Computed values

hybrid DFT (HSE06) run on monoclinic Ru2Zn11In (C2), long dopant–dopant distance finished: electronic density of states near the Fermi level (within about 0.4 eV) = 0.299 states/eV per atom
DFT (r2SCAN) run on cubic perovskite potassium nickel trifluoride, Sr_K defect, substituted fraction x = 1/6 finished: lattice constant a = 4.022 Å, mean distance between the dopant and its 12 nearest neighbours = 2.741 Å, ΔV/V (per-atom volumes) = 2.141 %